DFT results

DFT (r2SCAN) gives an O atom (bonded to 1 Ga and 3 Zn; 2.73 Å from the defect) at an O vacancy holding two H (charge 0; as two H on metals; the missing O was bonded to 1 In, 1 Ga and 1 Zn; nearest metals Zn at 2.6 Å, In at 2.6 Å, Ga at 2.7 Å, Zn at 2.9 Å and Zn at 3.2 Å) in low-density amorphous InGaZnO4 (5.53 g/cm³) (remark: not checked against measurements; a learned potential made the glass; with the core hole its sign may differ) an initial-state O 1s core-level binding energy shift relative to the O average in the defect-free film of 0.69 eV and a defect-induced initial-state shift in the O 1s binding energy of the same atom of 0.12 eV.